A Ga atom (bonded to 4 O and 1 H; to 4 O without the defect; 1.71 Å from the defect) at an O vacancy holding two H (charge +2; as one H on metal and a hydroxyl; the missing O was bonded to 1 In, 1 Ga and 2 Zn; nearest metals Ga at 1.8 Å, Zn at 2.1 Å, In at 2.3 Å, Zn at 2.5 Å and Zn at 3.3 Å) in a-InGaZnO4 obtained at a quenching rate of 270 K ps⁻¹ was studied in r2SCAN meta-GGA (remark: such values missed their lab check; a learned potential made the glass), where its ⁷¹Ga QCC (C_Q) equals 15.2 MHz and its electric-field-gradient (EFG) asymmetry η equals 0.41. Within HSE06 on r2SCAN geometries, a Ga atom (bonded to 5 O; 3.47 Å from the defect) at an O vacancy (charge +2; the missing O was bonded to 3 In and 1 Ga; nearest metals Ga at 2.0 Å, In at 2.3 Å, In at 2.5 Å, In at 2.7 Å and In at 3.3 Å) in amorphous In-Ga oxide (In:Ga = 1:1) (remark: such values missed their lab check; a learned potential made the glass) is found to have a ⁷¹Ga QCC (C_Q) of 17.7 MHz. A Ga atom (bonded to 4 O at 1.84 to 1.89 Å) in amorphous oxide with a metal composition of In:Ga:Zn = 3:1:1 (defect-free, quenched sample 3) was studied in r2SCAN meta-GGA (remark: such values missed their lab check; a learned potential made the glass), where its ⁷¹Ga QCC (C_Q) equals 14.1 MHz and its electric-field-gradient (EFG) asymmetry η equals 0.61. Within HSE06 on r2SCAN geometries, a Ga atom (bonded to 5 O; to 6 O without the defect; 3.79 Å from the defect) at interstitial H (charge -1; as a hydroxyl; nearest metals Ga at 2.5 Å, Ga at 2.6 Å, Ga at 2.6 Å, Ga at 2.6 Å and In at 2.6 Å) in amorphous oxide with a metal composition of In:Ga:Zn = 1:2:1 (remark: such values missed their lab check; a learned potential made the glass; metals trap two of the electrons, and in HSE06 such forms are almost never as stable as charge +1) is found to have a ⁷¹Ga QCC (C_Q) of 16.8 MHz. A Ga atom (bonded to 4 O; 3.40 Å from the defect) at interstitial H (charge +1; as a hydroxyl; nearest metals Zn at 2.3 Å, Zn at 2.4 Å, Ga at 2.5 Å, Zn at 2.5 Å and Zn at 2.6 Å) in amorphous Ga-Zn oxide (Ga:Zn = 1:2) was studied in r2SCAN meta-GGA (remark: such values missed their lab check; a learned potential made the glass), where its ⁷¹Ga QCC (C_Q) equals 9.0 MHz and its electric-field-gradient (EFG) asymmetry η equals 0.81. Within LAK on r2SCAN geometries, a Ga atom (bonded to 4 O; 3.18 Å from the defect) at an O vacancy (charge 0; the missing O was bonded to 2 In and 1 Ga; nearest metals In at 1.6 Å, Ga at 1.9 Å, In at 2.0 Å, Ga at 3.2 Å and Ga at 3.2 Å) in amorphous In-Ga-Zn oxide (In:Ga:Zn = 1:3:2) (remark: such values missed their lab check; a learned potential made the glass; the sign means little, as η is near 1) is found to have a ⁷¹Ga QCC (C_Q) of 14.3 MHz. Within r2SCAN with semicore states, a Ga atom (bonded to 4 O at 1.82 to 1.90 Å) in amorphous Ga2O3 (a-Ga2O3) (defect-free, quenched sample 3) (remark: such values missed their lab check; a learned potential made the glass) is found to have a ⁷¹Ga QCC (C_Q) of -18.0 MHz. Within HSE06 on r2SCAN geometries, a Ga atom (bonded to 4 O; 3.17 Å from the defect) at an O vacancy holding one H (charge +1; as H on metal; the missing O was bonded to 1 In and 3 Ga; nearest metals Ga at 2.1 Å, Ga at 2.1 Å, In at 2.2 Å, Ga at 2.4 Å and Ga at 3.2 Å) in amorphous In-Ga mixed oxide with a molar In-to-Ga ratio of 1:2 (remark: such values missed their lab check; a learned potential made the glass) is found to have a ⁷¹Ga QCC (C_Q) of 17.3 MHz. Within LAK on r2SCAN geometries, a Ga atom (bonded to 4 O; 3.54 Å from the defect) at an O vacancy holding two H (charge 0; as two H on metals; the missing O was bonded to 1 Ga and 3 Zn; nearest metals Zn at 2.0 Å, Zn at 2.1 Å, Ga at 2.6 Å, Zn at 2.8 Å and Zn at 3.3 Å) in amorphous oxide with a metal composition of In:Ga:Zn = 1:3:6 (remark: such values missed their lab check; a learned potential made the glass) is found to have a ⁷¹Ga QCC (C_Q) of 15.7 MHz. Within r2SCAN with semicore states, a Ga atom (bonded to 4 O at 1.82 to 1.86 Å) in amorphous oxide with a metal composition of In:Ga:Zn = 1:1:4 (defect-free, quenched sample 3) (remark: such values missed their lab check; a learned potential made the glass) is found to have a ⁷¹Ga QCC (C_Q) of 7.6 MHz. Within r2SCAN with semicore states, a Ga atom (bonded to 5 O at 1.85 to 2.23 Å) in amorphous In-Ga-Zn oxide (In:Ga:Zn = 4:2:3) (defect-free, quenched sample 6) (remark: such values missed their lab check; a learned potential made the glass; the sign means little, as η is near 1) is found to have a ⁷¹Ga QCC (C_Q) of 11.5 MHz. A Ga atom (bonded to 5 O at 1.86 to 2.09 Å) in amorphous oxide with a metal composition of In:Ga:Zn = 5:1:3 (defect-free, quenched sample 3) was studied in LAK on r2SCAN geometries (remark: such values missed their lab check; a learned potential made the glass), where its ⁷¹Ga QCC (C_Q) equals -25.1 MHz. A Ga atom (bonded to 4 O at 1.81 to 1.98 Å) in amorphous In-Ga mixed oxide with a molar In-to-Ga ratio of 3:1 (defect-free, quenched sample 3) was studied in LAK on r2SCAN geometries (remark: such values missed their lab check; a learned potential made the glass), where its ⁷¹Ga QCC (C_Q) equals 22.9 MHz. Within r2SCAN meta-GGA, a Ga atom (bonded to 4 O; to 5 O without the defect; 1.97 Å from the defect) at an O vacancy (charge +2; the missing O was bonded to 2 In, 1 Ga and 1 Zn; nearest metals Zn at 1.9 Å, Ga at 2.0 Å, In at 2.4 Å, In at 2.6 Å and Ga at 3.3 Å) in amorphous In-Ga-Zn oxide (In:Ga:Zn = 2:1:2) (remark: such values missed their lab check; a learned potential made the glass) is found to have a ⁷¹Ga QCC (C_Q) of 19.7 MHz and an electric-field-gradient (EFG) asymmetry η of 0.30. A Ga atom (bonded to 4 O; 3.22 Å from the defect) at interstitial H (charge -1; as H on metal; nearest metals Ga at 1.7 Å, In at 2.0 Å, Ga at 3.1 Å, Ga at 3.2 Å and Ga at 3.2 Å) in amorphous In-Ga oxide (In:Ga = 1:5) was studied in r2SCAN meta-GGA (remark: such values missed their lab check; a learned potential made the glass; usually not the lowest form at this charge; includes a lasting rearrangement of the glass), where its ⁷¹Ga QCC (C_Q) equals 14.8 MHz and its electric-field-gradient (EFG) asymmetry η equals 0.84. Within LAK on r2SCAN geometries, a Ga atom (bonded to 4 O; 3.42 Å from the defect) at interstitial H (charge -1; as a hydroxyl; nearest metals In at 2.5 Å, Zn at 2.5 Å, In at 2.6 Å, In at 2.6 Å and Zn at 2.7 Å) in amorphous In-Ga-Zn oxide (In:Ga:Zn = 2:1:1) (remark: such values missed their lab check; a learned potential made the glass; metals trap two of the electrons, and in HSE06 such forms are almost never as stable as charge +1; the sign means little, as η is near 1) is found to have a ⁷¹Ga QCC (C_Q) of 15.0 MHz. Within LAK on r2SCAN geometries, a Ga atom (bonded to 5 O; 3.74 Å from the defect) at an O vacancy (charge 0; the missing O was bonded to 1 Ga and 3 Zn; nearest metals Zn at 1.5 Å, Ga at 1.7 Å, Zn at 1.8 Å, Zn at 2.5 Å and Ga at 3.3 Å) in amorphous Ga-Zn mixed oxide with a molar Ga-to-Zn ratio of 1:1 (remark: such values missed their lab check; a learned potential made the glass) is found to have a ⁷¹Ga QCC (C_Q) of -24.2 MHz. Within r2SCAN with semicore states, a Ga atom (bonded to 4 O at 1.81 to 1.96 Å) in amorphous oxide with a metal composition of In:Ga:Zn = 2:2:1 (defect-free, quenched sample 2) (remark: such values missed their lab check; a learned potential made the glass) is found to have a ⁷¹Ga QCC (C_Q) of 24.2 MHz. Within r2SCAN meta-GGA, a Ga atom (bonded to 4 O; 3.72 Å from the defect) at an O vacancy holding one H (charge +1; as H on metal; the missing O was bonded to 2 Ga and 1 Zn; nearest metals Ga at 1.7 Å, Zn at 1.8 Å, Ga at 3.0 Å, Zn at 3.5 Å and Zn at 3.5 Å) in amorphous Ga-Zn mixed oxide with a molar Ga-to-Zn ratio of 1:5 (remark: such values missed their lab check; a learned potential made the glass; includes a lasting rearrangement of the glass) is found to have a ⁷¹Ga QCC (C_Q) of 18.0 MHz and an electric-field-gradient (EFG) asymmetry η of 0.32. A Ga atom (with a share of the trapped electrons; neighbours O at 1.84, 1.88 and 2.00 Å; nearest metal Zn at 2.49 Å; 2.49 Å from the defect) at interstitial H (charge -1; as a hydroxyl; nearest metals Ga at 2.5 Å, Ga at 2.5 Å, Zn at 2.6 Å, Zn at 2.7 Å and Ga at 3.1 Å) in amorphous Ga-Zn oxide (Ga:Zn = 2:1) was studied in r2SCAN meta-GGA (remark: such values missed their lab check; a learned potential made the glass; metals trap two of the electrons, and in HSE06 such forms are almost never as stable as charge +1; includes a lasting rearrangement of the glass), where its ⁷¹Ga QCC (C_Q) equals 22.7 MHz and its electric-field-gradient (EFG) asymmetry η equals 0.37.